Simulation summary

Zn₃MgSe₄ (P4̄3m, #215)
functional: HSE06
volume per atom: 23.9 Å³/atom

Na₃Rb₃As₂ (R3̄m, #166)
functional: r2SCAN+SOC
volume per atom: 37.5 Å³/atom

3C-SiC (F4̄3m, #216), biaxial ε_∥ = -0.5%, (111) plane
functional: EDIP (force field)
softest optical mode frequency at q = 0 (negative if unstable): 1094 cm⁻¹

Pt₅ZrSb (P4/mmm, #123)
functional: PET-MAD-S 1.6 (machine-learned potential)
incompressibility: 145 GPa

LaYAl2 (Amm2)
functional: LDA
electronic density of states near the Fermi level (within about 0.2 eV): 0.981 states/eV per atom
mean Fermi velocity ⟨v_F⟩: 2.314 10⁵ m/s

L10 PdNi
functional: PBEsol+DMFT
maximum long-time d-shell magnetic moment in the paramagnetic phase: 0.656 μB
largest equal-time local magnetic moment of any d shell: 1.058 μB
mass enhancement m*/m: 2.687

V₂Zn₃CaO₈ (R3̄m, #166)
functional: SOGGA
E_form: -1.97 eV per atom

In₄ScN₅ (I4̄m2, #119)
functional: r2SCAN+rVV10
E_form: -0.49 eV per atom

Ga₂AlCu₃S₆ (C2/m, #12)
functional: PET-OMAD-S (machine-learned potential)
volume per atom: 18.7 Å³/atom

BiLa₆Se₁₂ (R3̄, #148)
functional: PBEsol
E_form: -1.55 eV per atom

CdMg₃O₄ (Pmmm, #47)
functional: PBEsol+D3
volume per atom: 10.4 Å³/atom

HgBe4Se4Te (Imm2)
functional: PET-OMAD-S (machine-learned potential)
softest optical mode frequency at q = 0 (negative if unstable): 32.63 cm⁻¹